DFT results

Crystal & System & Functional & Remark & Result \\
\hline
clean Ru(0001) surface & S atom (in C6H5S; bonded to C, and to 2 Ru of the surface) of reacted PhSH (split into C6H5S (on Ru) and H (on Ru)), θ = 0.99 nm⁻² & RPBE ΔSCF on r2SCAN+rVV10 geometries & not checked against measurements; other products may be lower & core-level S 2p3/2 binding-energy shift (relative to S bonded to H and C in gaseous PhSH, after adding the adsorbate-free surface's work function) -2.03 eV \\
clean Ir(111) surface & S atom (bonded to 4 F, and to Ir of the surface) of intact adsorbed SF4, θ = 0.98 nm⁻² & r2SCAN ΔSCF on r2SCAN+rVV10 geometries & not checked against measurements; at best metastable, as a reacted form is lower & S 2p3/2 BE shift from S with 4 bonded F neighbors in SF$_4$ vapor (WF of the adsorbate-free surface added) -3.43 eV; sulfur 2p3/2 chemical shift (initial-state part, relative to sulfur bonded to 4 F in SF$_4$ vapour, after adding the work function of the surface without adsorbates) 0.92 eV; relaxation contribution to the S 2p3/2 chemical shift relative to S bonded to 4 F in the free SF$_4$ molecule, after addition of the adsorbate-free substrate's work function -4.35 eV \\